DFT results

Formula, Space group, Theory, Calculated electronic band gap [eV]
CdHg2SSe2, "Cmc2_1, no. 36", HSE06, 0.65
Sr2InSn, "Fm-3m, no. 225", vdW-DF-cx, 0.00